DFT results

formula & space group & system & theory & remark & result \\
\hline
rhombohedral Ga1 In1 O4 Zn1 & R3m & Li dopant on an In site (Li(In)), ordered model, q = -2, n_def = 1×10²⁰ cm⁻³, T = 300 K, BTE-RTA without phonon-carrier scattering & r2SCAN + T-matrix and Boltzmann transport & this method missed its lab check on dopants that give free carriers; the defect's scattering is probably a little low; the real, disordered material conducts heat much less well; rough, as an atom is too loosely held to be harmonic & phonon frequency at 50% cumulative lattice thermal conductivity 1.4 THz; phonon MFP at 50% thermal conductivity accumulation 230 nm \\
brookite TiO2(111) (Pbca, free-standing slab, 2 cation layers) & - & 9.2 x 5.4 x 5.1 Å reference cell for hkl, uncovered surfaces & PBEsol on r2SCAN+rVV10 geometries & not checked against measurements & surface energy σ (mean of both faces) 0.88 J/m2; absolute vacuum-level difference between the two surfaces 0.11 eV \\
amorphous Al2O3 with 7.2 OH per nm² & - & reaction O-H* + Mo(NtBu)2(NMe2)2 → O-Mo(NtBu)2(NMe2)* + HNMe2 (Mo(NtBu)2(NMe2)2 = bis(tert-butylimido)bis(dimethylamido)molybdenum) at a full inhibitor layer of bis(dimethylamino)dimethylsilane (bound by SiMe2(NMe2)2 + H* → SiC4H12N* + C2H7N; 1.8 per nm²), less one molecule per cell,, 1.11 nm² cell, gas at 10 Pa & transition-state theory on optB88-vdW//r2SCAN+rVV10 & not checked against measurements; from a constrained structure, not a true saddle; one patch of a glass that a learned potential made; the slab has a lower form; the top may be a constrained point on the way into the layer; with estimated vibrations & log10 of the back-reaction rate constant in s⁻¹ at 250 °C 6.7; log10 of the reactive sticking probability at 250 °C -1.4 \\
amorphous Ga-Zn oxide (Ga:Zn = 1:2) & - & O atom (bonded to 4 Zn; 3.04 Å from the defect) at interstitial H (charge -1; as H on metal; nearest metals Zn at 1.7 Å, Zn at 1.7 Å, Zn at 2.8 Å, Ga at 2.8 Å and Zn at 3.1 Å) & LAK on r2SCAN geometries & such values missed their lab check; a learned potential made the glass; usually not the lowest form at this charge; the sign means little, as η is near 1 & ¹⁷O quadrupolar coupling constant C_Q -3.05 MHz \\
gaseous Te(tBu)⁺ & - & triplet, cation of: (tert-butyl)tellurium & ωB97M-V//ωB97X-D3(BJ) & the singlet is spin-contaminated, so the true gap is probably about twice this & triplet-to-singlet electronic energy change 0.32 eV \\
free-standing wz-AlN(0001) (bulk space group P6_3mc, thickness of 2 cation layers) & - & cell: 2×2, cell area: 33 Å², adsorbates per cell: 3 × (F⁻ on positive face + H⁺ on negative face) & r2SCAN+rVV10 & not checked against measurements & mean bond length in cation plane 1 from the P+ surface 1.854 angstrom; mean bond length in cation plane 2 from the P+ surface 1.878 angstrom \\
gas-phase reaction PtF6 → PtF5 + F & - & - & PBE0-D3(BJ) & spin-orbit coupling is treated only roughly & Pt-F bond length to the leaving ligand in the reactant 1.853 angstrom; total Mayer-Wiberg bond order to the leaving ligand 0.61; relaxed force constant of the cleaved bond, before cleavage 483 N/m; atoms-in-molecules (AIM) charge on the leaving ligand in the reactant -0.44 e; vertical electronic dissociation energy (unrelaxed fragments) 222 kJ mol⁻¹ \\
zinc-blende GaSb & F-43m & H on Sb's site, charge -2, H relaxed off the site, like an interstitial beside a vacancy, no free-carrier scattering, 1e20 defects/cm³ & PBEsol (partly with r2SCAN force constants) + T-matrix and Boltzmann transport & the same calculation in r2SCAN missed its lab check on dopants that give free carriers; the defect's scattering is probably a little low; from a small supercell, whose images affect the defect strongly; the host's gap nearly or wholly closes in this functional; rough, as an atom is too loosely held to be harmonic & ⟨τ_ph-def⁻¹⟩ at 0.5 THz (IFC perturbation only) 120 ns⁻¹; ⟨τ_ph-def⁻¹⟩ at 1 THz (IFC perturbation only) 65 ns⁻¹; ⟨τ_ph-def⁻¹⟩ at 1.5 THz (IFC perturbation only) 100 ns⁻¹; ⟨τ_ph-def⁻¹⟩ at 2 THz (IFC perturbation only) 97 ns⁻¹; ⟨τ_ph-def⁻¹⟩ at 3 THz (IFC perturbation only) 110 ns⁻¹ \\
Mg1 O1 & - & Hf dopant on a Mg site (Hf(Mg)) & r2SCAN with HSE06 band edges & spin-orbit coupling matters here, and is left out; less sure for a partly filled d or f shell; the host's gap may be too narrow & (2+/+) charge transition level above the VBM 5.66 eV; (2+/+) charge transition level below the CBM 0.88 eV; (+/0) charge transition level above the VBM 6.39 eV; donor ionization energy (+/0) 0.15 eV \\
elementary step H2* → 2H* on Ru(0001) in the presence of 2.5 acac* per nm² & - & 1.59 nm² cell, acac: acetylacetonate & rev-vdW-DF2 & - & H···H distance in the TS, breaking bond 1.05 angstrom; rigid-slab imaginary frequency at the first-order saddle point, given as a positive number 519 cm^-1; net Bader charge on the adsorbate in the activated complex -0.12 e; E_ZPE(TS) − E_ZPE(IS) -0.06 eV \\
tetragonal Al1 Ti1 & P4/mmm & freestanding (111) thin film (t = 0.69 nm), 3 atomic layers thick, indices refer to the four-atom unit cell & PBEsol on rescaled r2SCAN geometries & functionals differ widely on its moments; another spin state competes & maximum atomic magnetic moment 0.11 Bohr magnetons; minimum local magnetic moment (negative if antiparallel to the largest) 0.00 Bohr magnetons; Σμ_i over all atoms in the 6-atom cell 0.25 Bohr magnetons \\
Si27C18O45H54 supercell representing low-k OSG (SiCOH) with 2 terminal methyls per 3 Si & - & reaction Si-O + HCl → Si-Cl + H-O of one molecule with one Si-O bond, for one representative 1.62 Å Si–O bond, attacked Si coordinated by 3 O and 1 C, leaving O by 2 Si, Si–O–Si angle 150° & PBE0-D3(BJ) on r2SCAN+rVV10 geometries & the same calculation in r2SCAN+rVV10 missed its lab check on reaction energies; the glass is a bond-switching model & reaction energy ΔE referenced to the isolated molecule and the bare glass, negative if favorable 0.48 eV \\
interstitial O in amorphous Ga-Zn oxide (Ga:Zn = 5:1) & - & at a site where it rests at charge 0 as a peroxide ion, with O bonded to Ga at 1.94 Å, Ga at 2.03 Å, and O bonded to Ga at 1.91 Å, Ga at 2.08 Å & r²SCAN & a learned potential made the glass; not checked against measurements, and a related check on crystals missed; a single hole may be bound too weakly; one site in one model; a lower form of another sort isn't counted & effective Hubbard correlation energy U of the defect -0.54 eV \\
heavily doped SiGe (F-43m) with 1.56% substitution of Ge by B ([B] = 3.7×10²⁰ cm⁻³) & - & ordered alloy, neutral dopants in a periodic supercell, undoped r2SCAN lattice parameters, without SOC & LAK on r2SCAN geometries & the same calculation in HSE06 missed its lab check & free-hole optical mass m_opt 0.316 m_e; ω_p (unscreened) 1.26 eV \\
gaseous BCl2(OMe) & - & - & PBE0-D3(BJ) & - & electric dipole moment 2.35 D; E(HOMO) -8.94 eV; calculated frontier orbital energy gap 8.55 eV; ZPVE 130.4 kJ mol⁻¹; standard molar entropy at 298 K 334 J/(mol K); strongest infrared absorption peak, harmonic wavenumber 1384 cm^-1 \\
α-cristobalite SiO2(101) with 4.9 single silanols per nm² & - & band of the Si-O stretch of O bonded to Ru and Si (one mode per cell) at the reacting site after the step O-H* + Ru(EtCp)(dmpd) → O-Ru(EtCp)* + Hdmpd (dmpd = 2,4-dimethylpentadienyl), 1.6 nm² cell & rev-vdW-DF2 & such values missed their lab check in r2SCAN+rVV10; the product may have lower forms & harmonic wavenumber 981 cm^-1 \\
gaseous Zr(OMe)4 & - & name: tetramethoxozirconium & r2SCAN-D4//ωB97X-D3(BJ) & not checked against measurements; the ion is at best metastable & electron affinity (adiabatic) -0.35 eV; first VDE of the corresponding monoanion 1.04 eV \\
PF3 adsorbate on Si-terminated RhSi(011) with the MnP structure (lattice axes b < a < c) & - & - & r2SCAN+rVV10//rev-vdW-DF2 & the same calculation in rev-vdW-DF2 missed its lab check & adsorption energy E_ads (negative = bound) -1.45 eV; formation energy (gas-phase references: HF, PH3, H2) -2.85 eV \\
monoclinic HfO2 & P21/c & N dopant on an O site (N(O)), 4e site, 3 Hf + 1 O neighbors, mean distance 2.19 Å & r2SCAN with HSE06 band edges & an unsure finite-size correction; a charge may not be stable; the host's gap may be too narrow; this method missed its lab check & (4+/3+) charge transition level above the VBM 1.03 eV; (4+/3+) charge transition level below the CBM 4.65 eV \\
single Nb atom on unsupported 1H-phase MoSe2 monolayer with one Mo atom removed & - & - & rev-vdW-DF2 on r2SCAN+rVV10 geometries & the same calculation in r2SCAN+rVV10 missed its lab check & E_b at the lowest-energy site, relative to the free atom (positive = bound) 13.53 eV; lowest-energy-site energy with respect to an adatom on the pristine monolayer -11.07 eV \\
cubic Cu & Fm-3m & Al diffusing by the vacancy mechanism, replacing copper, with a copper-site vacancy as its partner & r²SCAN & this method missed its lab check on differences between solutes & diffusion activation energy at the equilibrium vacancy concentration 1.87 eV; extrinsic diffusion activation energy (fixed vacancy concentration) 0.71 eV \\
In2O3 in the amorphous phase & - & metal with a share of the trapped electrons at interstitial H (charge -1; with two electrons trapped on metals) & LAK ΔSCF on r2SCAN geometries & not checked against measurements; a learned potential made the glass; without the cell's charged background, about 0.2 eV higher per unit of positive charge; most sites may ionize in a larger cell; some sites aren't minima in HSE06; most sites include a lasting rearrangement of the glass; most sites are probably less stable than at charge +1 & average In 3d binding energy shift for 29 sites occupied by In, with respect to the In average in the defect-free film -0.36 eV; lower end of the range of In 3d binding-energy shifts ΔE_b at 29 In sites (zero at the In mean of the film without defects) -0.84 eV; In 3d core-level shift (CLS) from the mean In 3d BE of the defect-free film, maximum across the 29 sites that are In 0.05 eV; In 3d core-level shift (CLS) averaged over the 4 sites with 3 O as bonded neighbours and referenced to the mean In binding energy in the defect-free film -0.42 eV; In 3d core-level shift (CLS) averaged over the 20 sites with 4 O as bonded neighbours and referenced to the mean In binding energy in the defect-free film -0.34 eV; In 3d core-level shift (CLS) averaged over the 5 sites with 5 O as bonded neighbours and referenced to the mean In binding energy in the defect-free film -0.40 eV \\
bare W(110) & - & reaction PhCOOH → C7H5O2* + H* (by C-H scission; PhCOOH = benzoic acid), 1.13 nm² cell & rev-vdW-DF2//r2SCAN+rVV10 & not checked against measurements & reaction energy from the separated reactants to the adsorbed products -3.82 eV \\
GeH(GeH3)(SiH3)-SiH3 + HO2⁻ reaction in aqueous solution (Ge–Si bond oxidation, SiGe cluster model) & - & reactants plus 3 explicit H2O, etchant conc. 1 M, multistep oxidative route & PBE0-D3(BJ)/SMD//B3LYP-D4 & this method missed its lab check; no saddle was found, so a constrained structure stands in for it & relative free energy of TS2 at 25 °C (Ge-Si cleavage, separated reactants taken as zero) 26.1 kJ mol⁻¹ \\
Y–O bond cleavage in Y(OH)F(H2O)-OY(OH)2(H2O) (a cluster model of Y2O3) by OH⁻ in aqueous solution & - & explicit solvation by 3 extra waters, 1 molar etchant, hydrolytic mechanism & ωB97M-V/SMD//B3LYP-D4 & this method missed its lab check; the metal has fewer neighbors than in many solids, so may react far more easily than its film; the metal may hold too few waters; ωB97M-V's barriers on metals are below measured ones; forms with a further bridge, which can be much lower, were left out & gas-phase electronic contribution to the activation free energy at 25 °C 20.3 kJ mol⁻¹; continuum solvation term of the activation Gibbs energy ΔG‡ at 25 °C 19.4 kJ mol⁻¹; ZPE part of the Gibbs barrier (25 °C) -0.3 kJ mol⁻¹; thermal enthalpy term ΔH‡_therm of the Gibbs energy of activation at 25 °C -3.3 kJ mol⁻¹; contribution of the entropy of activation to ΔG‡ at 25 °C (−TΔS‡) 6.0 kJ mol⁻¹ \\
an isolated pair of neutral Al and La atoms & - & lowest electronic state found & scalar-relativistic r2SCAN & - & gap from the lowest to the next electron configuration found with the atoms 1.8 Å apart 0.85 eV; gap from the lowest to the next electron configuration found with the atoms 2 Å apart 0.52 eV; gap from the lowest to the next electron configuration found with the atoms 2.2 Å apart 0.25 eV; gap from the lowest to the next electron configuration found with the atoms 2.4 Å apart 0.04 eV \\
amorphous In-Ga-Zn oxide (In:Ga:Zn = 10:1:1) & - & In atom (bonded to 6 O; 3.80 Å from the defect) at interstitial H (charge -1; as H on metal; nearest metals In at 1.8 Å, In at 1.9 Å, Ga at 3.1 Å, Ga at 3.3 Å and In at 3.3 Å) & r²SCAN & not checked against measurements; a learned potential made the glass; usually not the lowest form at this charge; includes a lasting rearrangement of the glass; without the cell's charged background, about 0.2 eV higher per unit of positive charge; with the core hole its sign may differ & initial-state In 1s core-level shift (CLS) from the mean In binding energy in the defect-free film 0.21 eV; ΔE_B(In 1s, initial state) with respect to the same site in the defect-free cell 0.17 eV \\
Ir & Fm-3m & randomly placed interstitial H atoms, 2.9 per 100 lattice sites & GGA-PBEsol & - & g(E_F), electronic density of states per atom at the Fermi level 0.85 states/(eV atom) \\
SiI4(ads) → SiI3(ads) + I(ads) on Si-terminated C54-phase TiSi2(111) & - & - & harmonic transition-state theory on RPBE//rev-vdW-DF2 & the saddle is mainly another motion than the bond's breaking; the reactant is unbound in this method, so this means little & log10(k_f/s⁻¹) at 200 °C 10.5; log10(k_f/s⁻¹) at 300 °C 10.9; log10(k_f/s⁻¹) at 400 °C 11.1 \\
pseudomorphic Re on W(100) & - & 2 monolayers & r2SCAN+rVV10 & the slab's magnetism may be an artefact & surface work function 4.43 eV; shortest bond from the contact layer to a substrate W atom 2.78 angstrom; average Bader charge of the first-layer atoms -0.10 e; abs(μ_spin) per atom (Hirshfeld, top layer) 0.00 Bohr magnetons; d-band centre of the outermost atomic layer, referenced to the Fermi energy -0.98 eV \\
solid W(C3H6N2)(CO)5 (C3H6N2 has SMILES [C-]1=[NH+]CCN1) & - & molecular crystal, space group P-1, 2 formula units per primitive cell & rev-vdW-DF2 & this method missed its lab check on differences between like compounds; probably too high, as the crystal has no thermal expansion or disorder; a very soft mode may overstate the entropy and pressure & ΔS_subl (T = 298 K, P = 1 bar) 238 J/(mol K) \\
Mo(cyclo[CCHCHCHCHCH])* → Mo* + cyclo[CCHCHCHCHCH]* on Si-terminated Mo3Si(110) & - & - & harmonic transition-state theory on r2SCAN+rVV10//rev-vdW-DF2 & the same calculation in rev-vdW-DF2 missed its lab check on barriers; no saddle was found on the path & log10(k_f/s⁻¹) at 200 °C -3.5; log10(k_f/s⁻¹) at 300 °C -0.2; log10(k_f/s⁻¹) at 400 °C 2.0; common logarithm of the rate constant of the back reaction in s⁻¹ per site, at 300 °C and unit coverages 13.0 \\